First-principles data

compound  space group  method  remark  formation energy [eV per atom]
Li2MgSnSe3S  Pc  SevenNet-0 (machine-learned potential)  -  -1.0
Fe6NiPtB8  No. 5  LDA  doubtful: it includes the strain energy of another functional's geometry  -0.4
SrNi2P2  No. 139  PBEsol  -  -0.9
MgYCuP2  P3m1  PET-OMat-S (machine-learned potential)  -  -0.9